First-principles data

r2SCAN run on Sc6GaP2S3 (space group C2/m) finished: distance between the nearest scandium and phosphorus atoms = 2.60 Å, distance between the nearest scandium and sulfur atoms = 2.61 Å, distance between the nearest scandium and gallium atoms = 2.67 Å
r2SCAN run on Hf2ZnSi (space group P21/m) finished: distance between the nearest zinc and silicon atoms = 2.42 Å, distance between the nearest hafnium and silicon atoms = 2.73 Å
r2SCAN run on Ba3SrMg2 (space group P4/mmm) finished: distance between the nearest barium and magnesium atoms = 3.77 Å, Sr–Sr nearest-neighbor distance = 4.38 Å
r2SCAN run on Li8NNaSe3 (space group Pm-3m, no. 221) finished: distance between the nearest lithium and nitrogen atoms = 2.11 Å, distance between the nearest lithium and selenium atoms = 2.67 Å, distance between the nearest sodium and selenium atoms = 2.90 Å
r2SCAN run on Ca2Ga4Pt3Si (space group P-4m2, no. 115) finished: distance between the nearest platinum and gallium atoms = 2.49 Å, distance between the nearest gallium and silicon atoms = 2.55 Å, distance between the nearest calcium and gallium atoms = 3.16 Å
r2SCAN run on LiO3Ta (space group Cmcm, no. 63) finished: distance between the nearest tantalum and oxygen atoms = 1.97 Å, distance between the nearest lithium and oxygen atoms = 2.08 Å
r2SCAN run on Ge3S12Y4 (space group R3c, no. 161) finished: distance between the nearest germanium and sulfur atoms = 2.20 Å, distance between the nearest yttrium and sulfur atoms = 2.75 Å
r2SCAN+rVV10 run on CrFr2NiS4 (space group P-1, no. 2) finished: distance between the nearest chromium and sulfur atoms = 2.15 Å, distance between the nearest nickel and sulfur atoms = 2.18 Å, distance between the nearest francium and sulfur atoms = 3.57 Å
r2SCAN+rVV10 run on Cl4F2TcTl2 (space group C2/m, no. 12) finished: distance between the nearest technetium and fluorine atoms = 1.94 Å, distance between the nearest technetium and chlorine atoms = 2.36 Å, distance between the nearest thallium and fluorine atoms = 2.78 Å
r2SCAN run on LaSiTc (space group P4/nmm, no. 129) finished: distance between the nearest technetium and silicon atoms = 2.47 Å, distance between the nearest lanthanum and technetium atoms = 3.04 Å
r2SCAN run on Co4InTi3 (space group R-3m, no. 166) finished: distance between the nearest titanium and cobalt atoms = 2.48 Å, distance between the nearest cobalt and indium atoms = 2.65 Å
r2SCAN+rVV10 run on MgSe4Tl2U (space group P2/m, no. 10) finished: distance between the nearest magnesium and selenium atoms = 2.79 Å, distance between the nearest uranium and selenium atoms = 2.79 Å, distance between the nearest thallium and selenium atoms = 3.26 Å